{"formula": "orthorhombic W2MnB2", "sg": "Cmmm", "xc": "r²SCAN", "bulk modulus K [GPa]": 273}